Computed values

We ran r2SCAN meta-GGA on MgNb4Ru5 in P4/mmm and found that its Bader partial charge averaged over Mg sites is 1.57 e, its Bader partial charge averaged over Nb sites is 1.19 e and its Bader partial charge averaged over Ru sites is -1.27 e.
When Sc2Ni2Zn in P4/mbm is calculated with r2SCAN meta-GGA, the Bader partial charge averaged over Sc sites is 1.51 e, the Bader partial charge averaged over Ni sites is -1.24 e and the Bader partial charge averaged over Zn sites is -0.54 e.
We ran r2SCAN meta-GGA on RhHg2 in P4/mmm and found that its Bader partial charge averaged over Rh sites is -0.12 e and its Bader partial charge averaged over Hg sites is 0.06 e.
We ran r2SCAN meta-GGA on Zr4ZnSn in P4/mcc and found that its Bader partial charge averaged over Zr sites is 0.74 e, its Bader partial charge averaged over Zn sites is -1.51 e and its Bader partial charge averaged over Sn sites is -1.46 e.